compound; space group; system; method; remark; result
AlB2-type hafnium diboride; -; +2% strain applied along the [0001] axis; DFT-PBEsol; without LO-TO splitting; highest phonon wavenumber at q = 0 (without LO–TO splitting) 835 cm^-1
In3Ga2AlP6; Pm; -; rSCAN; -; theoretical smallest valence-to-conduction band gap at the same k-point 1.563 eV